First-principles data

orthorhombic CoNiAs2 (space group Pnnm) by PBE → average volume per atom 14 A^3/atom